{"compound": "Rh adatom on Ni(100)", "method": "transition-state theory on RPBE", "remark": "the same calculation in r2SCAN+rVV10 missed its lab check on barriers", "rate per path of hopping in the easiest direction (25 °C) [s⁻¹]": 0.023, "rate per path of hopping in the easiest direction (100 °C) [s⁻¹]": 16, "rate per path of hopping in the easiest direction (250 °C) [s⁻¹]": 27000, "rate per path of hopping in the easiest direction (400 °C) [s⁻¹]": 1.6e+06}
{"compound": "a single Cl adatom on Au(111)", "method": "transition-state theory on r²SCAN+rVV10", "remark": "this method missed its lab check on barriers; only a scale, as the barrier is under 3 kT", "rate per path of hopping in the easiest direction (25 °C) [s⁻¹]": 2.4e+11, "rate per path of hopping in the easiest direction (100 °C) [s⁻¹]": 3.7e+11, "rate per path of hopping in the easiest direction (250 °C) [s⁻¹]": 6e+11, "rate per path of hopping in the easiest direction (400 °C) [s⁻¹]": 7.9e+11}
{"compound": "single Co adatom on the bare wurtzite ZnO(10-10) surface", "method": "transition-state theory on r²SCAN+rVV10", "remark": "this method missed its lab check on barriers; functionals disagree on its spin", "rate per path of hopping in the easiest direction (25 °C) [s⁻¹]": 2e+07, "rate per path of hopping in the easiest direction (100 °C) [s⁻¹]": 2.3e+08, "rate per path of hopping in the easiest direction (250 °C) [s⁻¹]": 3.6e+09, "rate per path of hopping in the easiest direction (400 °C) [s⁻¹]": 1.6e+10}
{"compound": "Ru/Pt(111) (single adatom, 1.5% biaxial compression)", "method": "transition-state theory on PBEsol with r²SCAN+rVV10's prefactor", "remark": "not checked against measurements", "rate per path of hopping in the easiest direction (25 °C) [s⁻¹]": 4.5e+08, "rate per path of hopping in the easiest direction (100 °C) [s⁻¹]": 2.6e+09, "rate per path of hopping in the easiest direction (250 °C) [s⁻¹]": 1.9e+10, "rate per path of hopping in the easiest direction (400 °C) [s⁻¹]": 5.6e+10}
{"compound": "Y adatom on Ir(111)", "method": "transition-state theory on r²SCAN+rVV10", "remark": "this method missed its lab check on barriers", "rate per path of hopping in the easiest direction (25 °C) [s⁻¹]": 1.3e+08, "rate per path of hopping in the easiest direction (100 °C) [s⁻¹]": 8.8e+08, "rate per path of hopping in the easiest direction (250 °C) [s⁻¹]": 8.1e+09, "rate per path of hopping in the easiest direction (400 °C) [s⁻¹]": 2.8e+10}
{"compound": "adsorbed V monomer on Ru(0001) with a complete H adlayer occupying the threefold fcc sites", "method": "transition-state theory on RPBE with r²SCAN+rVV10's prefactor", "remark": "the same calculation in r2SCAN+rVV10 missed its lab check on barriers", "rate per path of hopping in the easiest direction (25 °C) [s⁻¹]": 7.5, "rate per path of hopping in the easiest direction (100 °C) [s⁻¹]": 1900, "rate per path of hopping in the easiest direction (250 °C) [s⁻¹]": 1.1e+06, "rate per path of hopping in the easiest direction (400 °C) [s⁻¹]": 3.5e+07}
{"compound": "a single P adatom on Ag(111)", "method": "transition-state theory on PBEsol with r²SCAN+rVV10's prefactor", "remark": "the same calculation in r2SCAN+rVV10 missed its lab check on barriers", "rate per path of hopping in the easiest direction (25 °C) [s⁻¹]": 1.8e+10, "rate per path of hopping in the easiest direction (100 °C) [s⁻¹]": 5.4e+10, "rate per path of hopping in the easiest direction (250 °C) [s⁻¹]": 1.9e+11}
{"compound": "S adatom on Ti(0001)", "method": "transition-state theory on r²SCAN+rVV10", "remark": "this method missed its lab check on barriers; the prefactor is assumed, and may be tenfold off", "rate per path of hopping in the easiest direction (25 °C) [s⁻¹]": 5.9e+09, "rate per path of hopping in the easiest direction (100 °C) [s⁻¹]": 3e+10, "rate per path of hopping in the easiest direction (250 °C) [s⁻¹]": 2.1e+11, "rate per path of hopping in the easiest direction (400 °C) [s⁻¹]": 6.4e+11}
{"compound": "single W adatom on Cu(111) with 0.25 ML Cr substituted into the top layer", "method": "transition-state theory on RPBE with PBEsol's prefactor", "remark": "not checked against measurements; functionals disagree on its spin; the added element's arrangement is assumed", "rate per path of hopping in the easiest direction (25 °C) [s⁻¹]": 0.044, "rate per path of hopping in the easiest direction (100 °C) [s⁻¹]": 23, "rate per path of hopping in the easiest direction (250 °C) [s⁻¹]": 30000, "rate per path of hopping in the easiest direction (400 °C) [s⁻¹]": 1.6e+06}
{"compound": "Ag monomer on the bare WC(0001) surface with W termination", "method": "transition-state theory on RPBE with r²SCAN+rVV10's prefactor", "remark": "the same calculation in r2SCAN+rVV10 missed its lab check on barriers", "rate per path of hopping in the easiest direction (25 °C) [s⁻¹]": 1.8e+10, "rate per path of hopping in the easiest direction (100 °C) [s⁻¹]": 4.3e+10}
{"compound": "a single C adatom on monolayer h-BN", "method": "transition-state theory on HSE06//r²SCAN+rVV10 with r²SCAN+rVV10's prefactor", "remark": "the same calculation in r2SCAN+rVV10 missed its lab check on barriers; the adatom is metastable, as it's lower once it enters or rearranges the surface; assumes that the spin changes freely along the path", "rate per path of hopping in the easiest direction (25 °C) [s⁻¹]": 86, "rate per path of hopping in the easiest direction (100 °C) [s⁻¹]": 12000, "rate per path of hopping in the easiest direction (250 °C) [s⁻¹]": 3.3e+06, "rate per path of hopping in the easiest direction (400 °C) [s⁻¹]": 7.3e+07}
{"compound": "Si adatom on Pd(100)", "method": "transition-state theory on RPBE with PBEsol's prefactor", "remark": "the same calculation in r2SCAN+rVV10 missed its lab check on barriers; the program warned about an electronic state; the slab's magnetism may be an artefact", "rate per path of hopping in the easiest direction (25 °C) [s⁻¹]": 5.7e-16, "rate per path of hopping in the easiest direction (100 °C) [s⁻¹]": 2.6e-10, "rate per path of hopping in the easiest direction (250 °C) [s⁻¹]": 0.00074, "rate per path of hopping in the easiest direction (400 °C) [s⁻¹]": 2.8}
{"compound": "Ag adatom on single-layer 1T-ZrS2", "method": "transition-state theory on r²SCAN+rVV10", "remark": "this method missed its lab check on barriers; may depend on the cell and k-mesh", "rate per path of hopping in the easiest direction (25 °C) [s⁻¹]": 2.5e+09, "rate per path of hopping in the easiest direction (100 °C) [s⁻¹]": 9.3e+09, "rate per path of hopping in the easiest direction (250 °C) [s⁻¹]": 4.2e+10}
{"compound": "a single Sn adatom on bare ZrN(100)", "method": "transition-state theory on RPBE with r²SCAN+rVV10's prefactor", "remark": "the same calculation in r2SCAN+rVV10 missed its lab check on barriers; the program warned about an electronic state", "rate per path of hopping in the easiest direction (25 °C) [s⁻¹]": 5.2e-08, "rate per path of hopping in the easiest direction (100 °C) [s⁻¹]": 0.00051, "rate per path of hopping in the easiest direction (250 °C) [s⁻¹]": 18, "rate per path of hopping in the easiest direction (400 °C) [s⁻¹]": 6100}
{"compound": "Cl adatom on Mo(100)", "method": "transition-state theory on r²SCAN+rVV10 with PBEsol's prefactor", "remark": "this method missed its lab check on barriers; the slab's magnetism may be an artefact", "rate per path of hopping in the easiest direction (25 °C) [s⁻¹]": 1.2e+10, "rate per path of hopping in the easiest direction (100 °C) [s⁻¹]": 3.5e+10, "rate per path of hopping in the easiest direction (250 °C) [s⁻¹]": 1.2e+11}
{"compound": "Ti adatom on Al(100)", "method": "transition-state theory on PBEsol with r²SCAN+rVV10's prefactor", "remark": "the same calculation in r2SCAN+rVV10 missed its lab check on barriers; functionals disagree on its spin", "rate per path of hopping in the easiest direction (25 °C) [s⁻¹]": 0.16, "rate per path of hopping in the easiest direction (100 °C) [s⁻¹]": 79, "rate per path of hopping in the easiest direction (250 °C) [s⁻¹]": 94000, "rate per path of hopping in the easiest direction (400 °C) [s⁻¹]": 4.7e+06}
{"compound": "P adatom on Mg(0001)", "method": "transition-state theory on RPBE with r²SCAN+rVV10's prefactor", "remark": "the same calculation in r2SCAN+rVV10 missed its lab check on barriers", "rate per path of hopping in the easiest direction (25 °C) [s⁻¹]": 5.9e+09, "rate per path of hopping in the easiest direction (100 °C) [s⁻¹]": 2.3e+10, "rate per path of hopping in the easiest direction (250 °C) [s⁻¹]": 1.1e+11, "rate per path of hopping in the easiest direction (400 °C) [s⁻¹]": 2.6e+11}
{"compound": "isolated Nb atom on a single WS2 layer", "method": "transition-state theory on r²SCAN+rVV10", "remark": "this method missed its lab check on barriers; the adatom is metastable, as it's lower once it enters or rearranges the surface", "rate per path of hopping in the easiest direction (25 °C) [s⁻¹]": 2000, "rate per path of hopping in the easiest direction (100 °C) [s⁻¹]": 180000, "rate per path of hopping in the easiest direction (250 °C) [s⁻¹]": 3.2e+07, "rate per path of hopping in the easiest direction (400 °C) [s⁻¹]": 5.5e+08}
{"compound": "Zn adatom on Zr(0001)", "method": "transition-state theory on RPBE with PBEsol's prefactor", "remark": "the same calculation in r2SCAN+rVV10 missed its lab check on barriers; the program warned about an electronic state; the slab's magnetism may be an artefact", "rate per path of hopping in the easiest direction (25 °C) [s⁻¹]": 1.8e+10, "rate per path of hopping in the easiest direction (100 °C) [s⁻¹]": 4.8e+10}
{"compound": "a single Mg adatom on Si(111), with one F on each top Si atom", "method": "transition-state theory on HSE06//r²SCAN+rVV10 with r²SCAN+rVV10's prefactor", "remark": "the same calculation in r2SCAN+rVV10 missed its lab check on barriers; the program warned about an electronic state; an idealized termination; only a scale, as the barrier is under 3 kT", "rate per path of hopping in the easiest direction (400 °C) [s⁻¹]": 2.7e+11}
{"compound": "Ti adatom on Rh(100)", "method": "transition-state theory on PBEsol with r²SCAN+rVV10's prefactor", "remark": "the same calculation in r2SCAN+rVV10 missed its lab check on barriers", "rate per path of hopping in the easiest direction (25 °C) [s⁻¹]": 1.2, "rate per path of hopping in the easiest direction (100 °C) [s⁻¹]": 360, "rate per path of hopping in the easiest direction (250 °C) [s⁻¹]": 240000, "rate per path of hopping in the easiest direction (400 °C) [s⁻¹]": 8.6e+06}
{"compound": "single Mg adatom on bare CoSi2(111), ending in a Si-Co-Si trilayer", "method": "transition-state theory on rev-vdW-DF2 with r²SCAN+rVV10's prefactor", "remark": "the same calculation in r2SCAN+rVV10 missed its lab check on barriers", "rate per path of hopping in the easiest direction (25 °C) [s⁻¹]": 250, "rate per path of hopping in the easiest direction (100 °C) [s⁻¹]": 32000, "rate per path of hopping in the easiest direction (250 °C) [s⁻¹]": 8e+06, "rate per path of hopping in the easiest direction (400 °C) [s⁻¹]": 1.7e+08}
{"compound": "Mn adatom on single-layer 1T-SnS2", "method": "transition-state theory on PBEsol", "remark": "the same calculation in r2SCAN+rVV10 missed its lab check on barriers; a closer site of lower spin may have been missed; the prefactor is assumed, and may be tenfold off", "rate per path of hopping in the easiest direction (25 °C) [s⁻¹]": 1.3e-06, "rate per path of hopping in the easiest direction (100 °C) [s⁻¹]": 0.0093, "rate per path of hopping in the easiest direction (250 °C) [s⁻¹]": 250, "rate per path of hopping in the easiest direction (400 °C) [s⁻¹]": 75000}